First-principles data

| Compound | Case | Functional | Remark | Result |
|---|---|---|---|---|
| EtSH adsorbed on Ge(100)-(2×1), with one Cl on each dimer atom | 0.78 intact molecules per nm² | HSE06-D3//r²SCAN+rVV10 | not checked against measurements | adsorption energy E_ads (negative = exothermic) -0.29 eV |
| SiHF3 on the mixed cobalt/silicon-terminated CoSi (100) surface | - | r²SCAN+rVV10//rev-vdW-DF2 | the same calculation in rev-vdW-DF2 missed its lab check; the slab's lower magnetic state isn't used | E_ads (negative if bound) -1.43 eV; formation energy w.r.t. HF(g) + SiH4(g) + H2(g) -5.59 eV |
| BF3 adsorbed on amorphous SiO2 functionalized with Si-CH3 groups at 4.1 per nm² | 0.69 intact molecules per nm² | r²SCAN+rVV10 | not checked against measurements; one small patch, and a learned potential made the glass; at best metastable, as a reacted form is lower in r2SCAN+rVV10 | adsorption energy E_ads (negative = exothermic) -0.45 eV |
| Al(CH3)3 on Al-terminated RuAl(100) with 14.9 preadsorbed Al atoms per nm² | in-plane cell area 1.07 nm² | rev-vdW-DF2 | this method missed its lab check on clean surfaces; an adsorbed state may be short-lived; the layer is metastable | E_ads (negative if bound) -0.59 eV |
| atomic Cl adsorbed on bare InAs(110) | coverage 0.64 per nm² | r²SCAN+rVV10 | this method missed its lab check; a self-trapped state could be lower; the gap nearly closes, so it's sensitive to the cell and method | adsorption energy E_ads (negative = exothermic) -2.48 eV; adsorption energy relative to ½ Cl2 -1.18 eV |
| octafluorocyclobutane adsorbed on bare Cu(111) | 1.14 intact molecules per nm² | vdW-DF2 | the same calculation in r2SCAN+rVV10 missed its lab check | adsorption energy E_ads (negative = exothermic) -0.30 eV |
| SiH2I2 adsorbed on Ni/Si-terminated NiSi(111) | - | r²SCAN+rVV10//rev-vdW-DF2 | the same calculation in rev-vdW-DF2 missed its lab check; some starts fell apart, so it may be short-lived | E_ads (negative if bound) -0.73 eV; formation energy w.r.t. HI(g) + SiH4(g) + H2(g) -2.13 eV |
| Zn(C2H5)2 adsorbed on the Mo(110) surface precovered with 14.3 × 10^14 Zn atoms/cm² | in-plane cell area 1.12 nm² | r²SCAN+rVV10//rev-vdW-DF2 | the same calculation in rev-vdW-DF2 missed its lab check on clean surfaces | E_ads (negative if bound) -0.97 eV |
| SiMe3(OH) adsorbed on a free monolayer of MoS2 | 0.72 intact molecules per nm² | r²SCAN+rVV10 | not checked against measurements | adsorption energy E_ads (negative = exothermic) -0.37 eV |
| WF6(ads) on a-InGaZnO4, OH site density 6.9 /nm² | 0.86 intact molecules per nm² | r²SCAN+rVV10 | not checked against measurements; one small patch, and a learned potential made the glass; the surface is metastable, as it has a lower form; a bond of the surface opens | adsorption energy E_ads (negative = exothermic) -2.20 eV |
| MoOBr3 surface species on a Mo3Si(110) slab with silicon termination | - | RPBE//rev-vdW-DF2 | the same calculation in rev-vdW-DF2 missed its lab check; some starts fell apart, so it may be short-lived | E_ads (negative if bound) -1.49 eV; reaction energy to form it from solid molybdenum and gaseous HBr, H2O and H2 -2.40 eV |
| Sn(NMe2)4 adsorbed on Si(110), with one H on each top Si atom | 0.80 intact molecules per nm² | RPBE-D3//r²SCAN+rVV10 | not checked against measurements | adsorption energy E_ads (negative = exothermic) -0.55 eV |
| TiCl4 adsorbate on a (111) diamond face whose top carbon atoms each carry one hydrogen atom | 1.14 intact molecules per nm² | r²SCAN+rVV10 | not checked against measurements; the gap nearly closes, so it's sensitive to the cell and method | adsorption energy E_ads (negative = exothermic) -0.42 eV |
| adsorbed SiBrCl3 on the silicon-terminated (210) surface of TiSi (indexed with b < c < a) | - | RPBE//rev-vdW-DF2 | the same calculation in rev-vdW-DF2 missed its lab check | E_ads (negative if bound) 0.15 eV; formation energy ΔEf with respect to gaseous HCl, SiH4, HBr and H2 -2.56 eV |
| Ir(111) with adsorbed IrI3 | - | optB88-vdW//rev-vdW-DF2 | the same calculation in rev-vdW-DF2 missed its lab check | E_ads (negative if bound) -6.01 eV; ΔEf (vs. Ir(s), HI(g), H2(g)) -4.29 eV |
| HCl adsorbed on the W(110)(2×1)-O surface with O in threefold hollows at 1/2 ML | 0.88 intact molecules per nm² | RPA@PBEsol//r²SCAN+rVV10 | not checked against measurements; at best metastable, as a reacted form is lower in r2SCAN+rVV10 | adsorption energy E_ads (negative = exothermic) -0.20 eV |
| InMe3 adsorbed on Ru(0001), with a full layer of H in fcc hollows | 0.99 intact molecules per nm² | vdW-DF2 | not checked against measurements | adsorption energy E_ads (negative = exothermic) -0.53 eV |
| N2 adsorbed on the Rh(111) surface precovered with 6.0 × 10^14 N atoms/cm² | in-plane cell area 1.01 nm² | rev-vdW-DF2 | this method missed its lab check on clean surfaces; the layer has a lower arrangement that the search missed | E_ads (negative if bound) -0.58 eV; E_ads − E_ads(clean surface), positive if weaker 0.05 eV |
| trisilylamine adsorbed on AlN(0001), with NH2 on three in four of the top Al atoms and NH3 on the rest | 1.00 intact molecules per nm² | r²SCAN+rVV10 | not checked against measurements; the slab has an unscreened polarization field | adsorption energy E_ads (negative = exothermic) -0.51 eV |
| O2(ads) on bare β-phase Si3N4(0001) | 0.67 intact molecules per nm² | r²SCAN+rVV10 | not checked against measurements; the surface is metastable, as it has a lower form; at best metastable, as a reacted form is lower in r2SCAN+rVV10 | adsorption energy E_ads (negative = exothermic) -1.26 eV |
| 2,2,6,6-tetramethyl-3,5-heptanedione (enol) adsorbed on bare TiN(100) | 0.56 intact molecules per nm² | vdW-DF2 | the same calculation in r2SCAN+rVV10 missed its lab check | adsorption energy E_ads (negative = exothermic) -1.55 eV |
| InMe3 adsorbed on chlorinated monoclinic HfO2(-111), with 2.3 terminal Cl and 6.9 bridging Cl per nm² | 0.76 intact molecules per nm² | RPBE-D3//r²SCAN+rVV10 | not checked against measurements; at best metastable, as a reacted form is lower in r2SCAN+rVV10 | adsorption energy E_ads (negative = exothermic) -0.49 eV |
| Pt(111) with adsorbed HCHO | - | optB88-vdW//rev-vdW-DF2 | the same calculation in rev-vdW-DF2 missed its lab check | E_ads (negative if bound) -0.66 eV; formation energy w.r.t. CH4(g) + H2O(g) + H2(g) 1.60 eV |
| tricarbonyl(2,3-dimethylbutadiene)ruthenium adsorbed on hydroxylated anatase TiO2(001), with 4.7 terminal OH per nm² | coverage 0.78 per nm², intact | rev-vdW-DF2//r²SCAN+rVV10 | not checked against measurements; the real surface's reconstruction is left out | adsorption energy E_ads (negative = exothermic) -0.62 eV |
| SiMe2Cl2 adsorbed on Si0.5Ge0.5(100)-(2×1), with one H on each dimer atom | coverage 0.82 per nm², intact | ωB97M-V//r²SCAN+rVV10 | not checked against measurements; one random arrangement of the alloy | adsorption energy E_ads (negative = exothermic) -0.44 eV |
| atomic H adsorbed on fluorinated β-Ga2O3(010), with 2.9 terminal F and 8.7 bridging F per nm² | coverage 0.73 per nm² | r²SCAN+rVV10 | not checked against measurements; a self-trapped state could be lower; the gap nearly closes, so it's sensitive to the cell and method; the surface is metastable, as it has a lower form | adsorption energy E_ads (negative = exothermic) -1.58 eV; adsorption energy relative to ½ H2 0.75 eV |
| adsorbed HCp on the (110) surface of CoAl terminated by both aluminum and cobalt | - | optB88-vdW//rev-vdW-DF2 | the same calculation in rev-vdW-DF2 missed its lab check | E_ads (negative if bound) -1.82 eV; formation energy (reference species: CH4(g), H2(g)) 4.16 eV |
| BCl3 on fluorinated wurtzite ZnO(10-10), surface F density 11.9 × 10¹⁴ cm⁻² | 0.75 intact molecules per nm² | ωB97M-V//r²SCAN+rVV10 | not checked against measurements; the surface is metastable, as it has a lower form; at best metastable, as a reacted form is lower in r2SCAN+rVV10; a bond of the surface opens | adsorption energy E_ads (negative = exothermic) -1.05 eV |
| pyridine adsorbed on amorphous Al2O3 with 7.2 OH per nm² | 0.90 intact molecules per nm² | r²SCAN+rVV10 | not checked against measurements; one small patch, and a learned potential made the glass; the surface is metastable, as it has a lower form | adsorption energy E_ads (negative = exothermic) -1.46 eV |
| C2H4/PtSi(011), Si-terminated, axes b < a < c | - | rev-vdW-DF2 | this method missed its lab check | E_ads (negative if bound) -1.80 eV; formation energy (reference species: CH4(g), H2(g)) 0.55 eV |
| ZrCp(NMe2)3 adsorbed on bare Co(0001) | 0.68 intact molecules per nm² | vdW-DF2 | the same calculation in r2SCAN+rVV10 missed its lab check | adsorption energy E_ads (negative = exothermic) -0.61 eV |
| WF6 adsorbed on hydroxylated bixbyite Y2O3(111), with 3.1 bridging OH per nm² | coverage 0.52 per nm², intact | RPBE-D3//r²SCAN+rVV10 | not checked against measurements; a bond of the surface opens | adsorption energy E_ads (negative = exothermic) -2.43 eV |